DFT results

* orthorhombic Ba2OBr2 [#72]: r2SCAN net spin moment 0.0 μB per atom
* orthorhombic Sr2Mn2BiAs3 [#44]: r2SCAN+rVV10 net spin moment 0.0 μB per atom
* hexagonal LaSbTeO6 [#182]: r2SCAN net spin moment 0.0 μB per atom
* LiCd2InSe4 [Pc]: r2SCAN+rVV10 net spin moment 0.0 μB per atom
* Ta3Ni4 [I4/mmm]: r2SCAN net spin moment 0.0 μB per atom
* hexagonal LaAuSn [#186]: r2SCAN+rVV10 net spin moment 0.0 μB per atom
* rhombohedral MgMn4S8 [#166]: r2SCAN (remark: the magnetic order is undecided) net spin moment 0.3 μB per atom
* hexagonal YAuIn [#189]: r2SCAN net spin moment 0.0 μB per atom